Formula  Space group  System  Method  Cleavage energy [J/m2]
scandium sesquisulfide  P-3m1, No. 164  2D sheet, 3-layer-thick film  MACE-MPA-0+D3(BJ) (machine-learned potential)  0.33